Calculated properties

r²SCAN run on Eu2BN2I (space group P21/m) finished: magnetisation = 1.19 T
r²SCAN run on Rb2Li2SrF7 (space group C2/m) finished: magnetisation = 0.069 T
r²SCAN+rVV10 run on C8H10N4NiO6 (space group P21/c) finished: magnetisation = 0.092 T
r²SCAN run on ScTi5In2 (space group Amm2) finished: magnetisation = 0.60 T, spin polarisation at Fermi level = 5 %
r²SCAN+rVV10 run on La8GeP5 (space group I-4) finished: magnetisation = 0.018 T, spin polarisation at Fermi level = -1 %
r²SCAN+U run on SrNi3Rh4O12 (space group Im-3) finished: magnetisation = 0.11 T, spin polarisation at Fermi level = 100 %
r²SCAN+U run on PbFeMo2O8 (space group C2/m) finished: magnetisation = 0.24 T
r²SCAN run on Gd2NiRu3 (space group R-3m) finished: magnetisation = 1.53 T, spin polarisation at Fermi level = -17 %
r²SCAN run on Sr2NpPuN4 (space group P2/m) finished: magnetisation = 0.61 T, spin polarisation at Fermi level = 100 %
r²SCAN run on Sc6Fe2Sn (space group Immm) finished: magnetisation = 0.091 T, spin polarisation at Fermi level = -6 %
r²SCAN+U run on BaV10O17 (space group C2/c) finished: magnetisation = 0.38 T
r²SCAN run on EuHf(BO3)2 (space group R-3) finished: magnetisation = 0.67 T
r²SCAN run on FePd14Zn (space group Amm2) finished: magnetisation = 0.37 T, spin polarisation at Fermi level = -65 %
r²SCAN run on NiAgZn2 (space group P4/mmm) finished: magnetisation = 0.051 T, spin polarisation at Fermi level = 5 %
r²SCAN run on Zr3Mn2Pd (space group P4/mmm) finished: magnetisation = 0.47 T, spin polarisation at Fermi level = -6 %
r²SCAN+U run on CsRb2NpF6 (space group C2/m) finished: magnetisation = 0.19 T
r²SCAN run on Na2LiCdF6 (space group P21/c) finished: magnetisation = 0.096 T
r²SCAN run on CsCuPu2S4 (space group Cmcm) finished: magnetisation = 0.57 T
r²SCAN run on Nb2V5Mo5 (space group C2/m) finished: magnetisation = 0.068 T, spin polarisation at Fermi level = -15 %
r²SCAN+U run on CsBaNpO4 (space group I4mm) finished: magnetisation = 0.17 T
r²SCAN run on La5Sn3O (space group I4/mcm) finished: magnetisation = 0.040 T, spin polarisation at Fermi level = 59 %
r²SCAN+U+rVV10 run on Cs2VBr4Cl2 (space group Fmmm) finished: magnetisation = 0.041 T
r²SCAN run on Ba2MgIn (space group Imm2) finished: magnetisation = 0.007 T, spin polarisation at Fermi level = 22 %
r²SCAN+U run on CaLaTi2O6 (space group Pc) finished: magnetisation = 0.098 T